Task: estimate the r²SCAN result for PbH2GeO4 in I-42d, no. 122 (at p = 6 GPa).
Answer: lattice constant a 7.270 Å, cell length c 6.662 Å, density 6.524 g cm⁻³ and mean nearest-neighbor separation 1.435 Å